Calculated properties

With r2SCAN+rVV10 with HSE06 band edges, we obtain for a HoS(100) contact to CuAlTe₂(001) (remark: this method failed a lab check: a barrier's change between two metals on one substrate; 4f levels left out) an electron injection barrier of 1.61 eV and a hole injection barrier of 0.504 eV.
With r2SCAN+rVV10 with HSE06 band edges, we obtain for the Y(101̄0)–single-layer MoSe₂ interface (remark: the sheet didn't stay whole; this method failed a lab check: a barrier's change between two contacts, against spectra) an electron injection barrier of 0.818 eV and a hole injection barrier of 0.987 eV.
With r2SCAN+rVV10 with HSE06 band edges, we obtain for a NbIr₃(110) contact to Sb₂S₃(100) (remark: this method failed a lab check: a barrier's change between two metals on one substrate) an electron injection barrier of 0.953 eV and a hole injection barrier of 0.832 eV.
Calculations on Fm-3m CoSi2(111) on P21/c HfO2(10-1) with r2SCAN+rVV10 with HSE06 band edges (remark: this method failed a lab check: a barrier's change between two metals on one substrate) yield an electron injection barrier of 1.68 eV and a hole injection barrier of 3.98 eV.
With r2SCAN with HSE06 band edges, we obtain for Tm on top of GaSb(001) (remark: this method failed a lab check: a barrier's change between two contacts on one III–V crystal; this method failed a lab check: a barrier's change between two nitrides or other such compounds on Si or Ge; 4f levels left out) an electron injection barrier of -0.0700 eV and a hole injection barrier of 0.607 eV.
With r2SCAN+rVV10 with HSE06 band edges, we obtain for the Sb(011̄2)–single-layer WSSe (S side down) interface (remark: this method failed a lab check: a barrier's change between two contacts, against spectra) an electron injection barrier of 0.369 eV and a hole injection barrier of 1.56 eV.
With r2SCAN+rVV10 with HSE06 band edges, we obtain for Fm-3m Au(100) on I-42m Cu2WS4(001) (remark: this method failed a lab check: a barrier's change between two metals on one substrate) an electron injection barrier of 0.708 eV and a hole injection barrier of 1.59 eV.
Calculations on In(101) on SrF2(111) (fluorite structure) with r2SCAN+rVV10 with HSE06 band edges yield an electron injection barrier of 3.16 eV.
With r2SCAN+rVV10 with HSE06 band edges, we obtain for a Ni₃Se₂(011̄2) contact to tetragonal ZrO₂(100), fit 2 (remark: this method failed a lab check: a barrier's change between two metals on one substrate) an electron injection barrier of 3.45 eV and a hole injection barrier of 2.24 eV.
With r2SCAN+rVV10 with HSE06 band edges, we obtain for a PrCd(100) contact to PbZrO₃(001) (remark: this method failed a lab check: a barrier's change between two metals on one substrate; 4f levels left out) an electron injection barrier of 0.258 eV and a hole injection barrier of 3.28 eV.
Calculations on amorphous BaZrO3 on 4H-SiC with r2SCAN with hybrid band edges (remark: a learned potential made the glass; this method failed a lab check: barrier for electrons) yield a CBO (BaZrO₃ relative to 4H-SiC) of 0.273 eV.
Calculations on a HfSiS(001) contact to ZnF₂(100) with r2SCAN+rVV10 with HSE06 band edges (remark: this method failed a lab check: a barrier's change between two metals on one substrate) yield an electron injection barrier of 0.325 eV and a hole injection barrier of 5.83 eV.
Calculations on a PaAs₂(001) contact to GaP(100) with r2SCAN+rVV10 with HSE06 band edges (remark: this method failed a lab check: a barrier's change between two metals on one substrate) yield an electron injection barrier of 1.69 eV and a hole injection barrier of 0.519 eV.
With r2SCAN+rVV10 with HSE06 band edges, we obtain for a Ta(110)/MgO(001) stack an electron injection barrier of 2.74 eV.
Calculations on a PtSi(011) contact to Ta₃N₅(001) with r2SCAN+rVV10 with HSE06 band edges (remark: this method failed a lab check: a barrier's change between two metals on one substrate) yield an electron injection barrier of 0.0795 eV and a hole injection barrier of 2.16 eV.
With r2SCAN+rVV10 with HSE06 band edges, we obtain for Fm-3m Al(111) on R-3m RbSmO2(0001) (remark: this method failed a lab check: a barrier's change between two metals on one substrate; 4f levels left out) an electron injection barrier of 4.19 eV and a hole injection barrier of 0.693 eV.
With r2SCAN+rVV10 with HSE06 band edges, we obtain for an Ag₃Sn(001) contact to TeO₃(101̄1) (remark: this method failed a lab check: a barrier's change between two metals on one substrate) an electron injection barrier of -0.205 eV and a hole injection barrier of 3.35 eV.
Calculations on Imm2 Cu2SnTe3(010) on P-43m Cu3TaS4(110) with r2SCAN+rVV10 with HSE06 band edges (remark: this method failed a lab check: a barrier's change between two metals on one substrate) yield an electron injection barrier of 1.82 eV and a hole injection barrier of 1.02 eV.
Calculations on a CoSi₂(111) contact to CaCO₃(0001) with r2SCAN+rVV10 with HSE06 band edges (remark: this method failed a lab check: a barrier's change between two metals on one substrate) yield an electron injection barrier of 3.21 eV and a hole injection barrier of 3.92 eV.
With r2SCAN+rVV10 with HSE06 band edges, we obtain for a MoSi₂(101) contact to MoSe₂(0001), fit 2 (remark: this method failed a lab check: a barrier's change between two metals on one substrate) an electron injection barrier of 0.716 eV and a hole injection barrier of 0.685 eV.
Calculations on a Sb(0001)/La₂SiO₅(100) stack with r2SCAN+rVV10 with HSE06 band edges yield an electron injection barrier of 3.61 eV.
With r2SCAN+rVV10 with HSE06 band edges, we obtain for a WN(101̄2) contact to RbErS₂(0001) (remark: this method failed a lab check: a barrier's change between two metals on one substrate; 4f levels left out) an electron injection barrier of 2.88 eV and a hole injection barrier of 0.286 eV.
Calculations on a TiN(001)/LaScO₃(001) stack with r2SCAN+rVV10 with HSE06 band edges yield an electron injection barrier of 1.69 eV.
Calculations on a VTc(100) contact to AgAlS₂(101) with r2SCAN+rVV10 with HSE06 band edges (remark: this method failed a lab check: a barrier's change between two metals on one substrate) yield an electron injection barrier of 0.908 eV and a hole injection barrier of 2.28 eV.